We ran ωB97M-V without VV10//ωB97X-D3(BJ) on gaseous TiEt (name: ethyltitanium) and found that its dipole moment is 1.82 D.
When the process e⁻ + TiF₂(NH₃) → TiF₂⁻ + NH₃ (DEA, gas phase) is calculated with ωB97M-V//ωB97X-D3(BJ) (remark: not checked against measurements), the thermochemical threshold at 0 K is 0.13 eV.
When the initial uptake of MoCl5 after the inhibitor methanesulfonic acid (100 Pa; a layer with a one-molecule gap in each cell wherever it stays) on adsorbate-free Mo(110) against non-crystalline Si₃N₄ with 4.3 NH₂ and 4.3 NH per square nanometre (precursor pressure of 10 Pa) is calculated with transition-state theory on optB88-vdW//r2SCAN+rVV10 (no better than guessing on published processes) (remark: r2SCAN+rVV10 missed its lab check on sticking probabilities; first steps on ideal surfaces, not a film's selectivity; one patch of a glass that a learned potential made; the limits are for a further step that takes 1 s or no time; the slab has a lower form; this approach missed its lab check on selectivity; uptake on Mo(110) is rough; uptake on Si3N4 is rough), the lower limit of log10 r_uptake(Mo(110)) − log10 r_uptake(Si₃N₄) at 550 °C is -5.2 and the upper limit of log10 of the uptake rate on Mo(110) over that on Si₃N₄ at 550 °C is 3.8.
When La,Al-codoped polar orthorhombic (Pca2_1) ZrO₂ with La on 6.25% and Al on 6.25% of the cation sites and compensating vacancies on 3.12% of the O sites (no applied stress, random alloy modelled by one Zr₂₈La₂Al₂O₆₂ SQS, single-domain, axis convention: 1 the longest axis, 3 parallel to P on the fluorite-referenced branch) is calculated with HSE06 (remark: not checked against measurements; the polar phase is strongly distorted), the d33 is -1.0 pm/V, the d31 is 6.4 pm/V, the d32 is -9.7 pm/V, the d15 is 0.4 pm/V, the d24 is 18.3 pm/V and the piezoelectric strain coefficient d33,f of a laterally clamped film, along c is -2.63 pm/V.
When bis(ethylcyclopentadienyl)ruthenium adsorbed on a full inhibitor layer of butanethiol (bound by BuSH + OH* → C4H9S* + H2O; 3.1 per nm²), less one molecule per cell, on a-Ta₂O₅ (4.7 OH/nm²) (1.27 nm² of surface per supercell) is calculated with rev-vdW-DF2//r2SCAN+rVV10 (remark: not checked against measurements; one patch of a glass that a learned potential made; the slab has a lower form), the energy change on adsorption of the intact molecule (negative if bound) is -1.25 eV.
We ran optB88-vdW//rev-vdW-DF2 on MoF₆* + H* → MoF₅* + HF* on Si-terminated tetragonal MoSi₂(112) (remark: the same calculation in rev-vdW-DF2 missed its lab check; a much lower path may exist; only an estimate, as no saddle converged; further bonds break past the saddle) and found that its activation barrier with respect to the separately adsorbed reactants is 2.33 eV.
We ran r2SCAN on La,Mo-codoped polar orthorhombic HfO₂ (Pca2₁) with 6.25% La and 3.12% Mo on the cation sites (zero external stress, one special quasi-random Hf₂₉La₂MoO₆₄ cell, domain-wall-free switching with interchange of the spacer and polar layers) (remark: not checked against measurements) and found that its E_reversed − E_initial (dopants fixed in place) is 5.4 meV per formula unit and its P_s = ΔP/2 along the c axis is 49.6 μC/cm2.
When gas-phase fragmentation of the SeH(SiH₃)⁻ anion to Se(SiH₃)⁻ and atomic hydrogen is calculated with ωB97M-V//ωB97X-D3(BJ) (remark: not checked against measurements; the ion is at best metastable), the dissociation energy (T = 0 K) is 0.33 eV.
We ran r2SCAN on interstitial Nb in diamond cubic Si (Fd-3m) (net spin 3 μB at charge +2 and 2 μB at charge +1) (remark: such energies were too low in their lab check) and found that its vertical emission energy for recombination of a conduction band electron with the defect in charge state +2 is 0.71 eV and its vertical absorption energy for exciting a valence band electron to the defect at charge +2 is 0.07 eV.
When zinc at the Σ7 (321)[1̄11] symmetric tilt grain boundary in body-centered cubic molybdenum (site of lowest segregation energy, one solute atom per 0.93 nm²) is calculated with r2SCAN, the distance from the Zn solute to the nearest Mo atom is 2.55 Å, the Zn solute charge from Bader analysis is -0.35 e and the atomic volume of the Zn solute (Voronoi) is 15.3 Å³.
When a substitutional S dopant (S_C) in cubic C (Fd3̄m, No. 227) (in the q = +2 charge state) is calculated with PBEsol (partly with r2SCAN force constants) + T-matrix (remark: not checked against measurements; from a small supercell, whose images affect the defect strongly), the frequency of resonant phonon scattering is 14 THz.
We ran HSE06-D3(BJ)//r2SCAN+rVV10 on an inhibitor layer of HCOOH (bound by HCOOH + OH* → CHO2* + H2O) on a-SiO₂ (4.1 OH/nm²) (1.45 nm² of surface per supercell) (remark: r2SCAN+rVV10 missed its lab check on layers' densities and losses; one patch of a glass that a learned potential made; the full layer is unfavourable at 200 °C and 100 Pa; the slab has a lower form) and found that its saturation coverage θ_sat (filled until no sites remain or further molecules gain over 0.6 eV less than the first) is 4.1 molecules per nm².